At the PET-OMat-S (machine-learned potential) level, Rb4MoS4 in P-43m, cubic shows a ΔEf of -0.88 eV/atom.
According to PET-MAD-S 1.6 (machine-learned potential), Ba2Ge in Pnma, orthorhombic has a ΔEf of -0.68 eV/atom.
According to optB88-vdW, an isolated sheet of NbSnPtS6 has a ΔEf of -0.59 eV/atom.
According to PET-OMAD-S (machine-learned potential), TlBiSeTe in R3m, rhombohedral has a ΔEf of -0.35 eV/atom.
At the DFT (LDA) level, corundum-type In2O3 in R-3c, rhombohedral shows a ΔEf of -1.91 eV/atom. Experiment gives it a formation enthalpy of -1.9193 eV/atom (α, 298 K).
At the DFT-PBE level, ScAlN2 in Cm, monoclinic shows a ΔEf of -1.51 eV/atom.
At the DFT-PBE level, CsCrAs2Te7 in C2, monoclinic (remark: doubtful: the run may have ended in a false, metastable or unconverged electronic or spin state) shows a ΔEf of -0.03 eV/atom.
At the SevenNet-l3i5 (machine-learned potential) level, Heusler ZrCu2Al in Fm-3m shows a ΔEf of -0.37 eV/atom.